Simulation summary

H-terminated diamond(100)-(2×1), one H per dimer atom, etch step (*C)2(*CH)CH + NF2(g) → (*C)2(*CH)C• + NHF2(g) (NF2• taking H), 1.01 nm² cell | r²SCAN+rVV10 (remark: its k-points omit Γ, so the gap may be too wide) | vacuum-referenced energy of the slab's lowest unoccupied state after reaction and desorption of any volatile product -1.73 eV
gas-phase oxidative addition CuCp + CH3OH → CuH(CH3O)Cp | transition-state theory with Eckart tunneling on r²SCAN-D4//ωB97X-D3(BJ) (remark: the same calculation in ωB97M-V missed its lab check on rates; may be far slower at low pressure) | log10 of the high-pressure-limit rate constant (cm³ molecule⁻¹ s⁻¹) at 100 °C -13.9 | log10 of the high-pressure-limit rate constant (cm³ molecule⁻¹ s⁻¹) at 200 °C -13.8 | log10 of the high-pressure-limit rate constant (cm³ molecule⁻¹ s⁻¹) at 300 °C -13.7 | log10 of the high-pressure-limit rate constant (cm³ molecule⁻¹ s⁻¹) at 400 °C -13.6